Computed values

* P substituting for Si in the film (site 8, 4 Ti and 5 Si neighbors) of the amorphous Ti<sub>0.50</sub>Si<sub>0.50</sub>/Si contact (wide sample 4): r2SCAN meta-GGA dopant-induced volume change 8.76 Å^3, residual energy (dopant removed) 0.00091 eV, residual volume change after dopant removal (absolute value) 0.12 Å^3
* substitutional As on Si site 11 (6 Ti and 2 Si neighbors) in the film of the amorphous Ti<sub>0.62</sub>Si<sub>0.38</sub>/Si contact (sample 2): r2SCAN meta-GGA dopant-induced volume change 1.28 Å^3, residual energy (dopant removed) -0.00011 eV, residual volume change after dopant removal (absolute value) 0.049 Å^3
* substitutional Ga on Si site 6 (2 Ti and 4 Si neighbours) in plane 2 of the a-Ti<sub>0.50</sub>Si<sub>0.50</sub>/Si contact (wide sample 3): r2SCAN meta-GGA dopant-induced volume change 5.39 Å^3, residual energy (dopant removed) 0.0015 eV, residual volume change after dopant removal (absolute value) 0.063 Å^3
* Si-site B at the junction of amorphous Ti<sub>0.33</sub>Si<sub>0.67</sub> with Si (sample no. 1, layer 2, site no. 4, local environment: 1 Ti, 4 Si): r2SCAN meta-GGA dopant-induced volume change -13.0 Å^3, residual energy (dopant removed) 0.00058 eV, residual volume change after dopant removal (absolute value) 0.15 Å^3
* As_Si at the a-Ti<sub>0.50</sub>(Si,Ge)0.50/Si<sub>0.5</sub>Ge<sub>0.5</sub> contact (sample 3, plane 1, site 1, neighbors: 1 Ti, 1 Ge, 2 Si): r2SCAN meta-GGA dopant-induced volume change 9.82 Å^3, residual energy (dopant removed) -0.0011 eV, residual volume change after dopant removal (absolute value) 1.4 Å^3